VIr5Ga4 (P4/mmm)
functional: r²SCAN
Ga 4p electron count per atom (filled states): 2.2
occupied Ga 4p band centre relative to EF: -5.34 eV